Computed values

Ba4Tl3InP4 [Cm]
functional: r²SCAN+D4
remark: doubtful
average electron effective mass: 1.00 m0

ScGa2AlN4 [Cmmm], +2% (010) biaxial strain
functional: r2SCAN meta-GGA
lowest zone-center optical phonon frequency (negative if imaginary): 122.2 cm^-1

Tl4H4TeSe3 [P1]
functional: HSE06+D3
formation energy referenced to the P-1 phases of TlHSe and TlHTe: 3.786 meV per atom

IrNiSi2 [Pmn2_1]
functional: r2SCAN meta-GGA
formation energy from the elements: -0.64 eV/atom

hexagonal BN, [1-100] axis strained uniaxially by +1.5%
functional: rVV10
elastic strain energy: 5.153 meV per atom
axial stress under uniaxial loading (tensile positive): 12.00 GPa

Sc2TiB6 [P6/mmm]
functional: TM
V/N: 9.4 Å^3/atom

Ca2Ag8ZnHg [P-6m2]
functional: PET-MAD-S 1.6 (machine-learned potential)
lowest zone-center optical phonon frequency (negative if imaginary): 27.41 cm^-1

PtNO2F6 [Cmmm]
functional: HSE06+D3(BJ)
remark: doubtful: it relaxed to a cell whose proportions differ from the given one's by over 8%
V/N: 13.9 Å^3/atom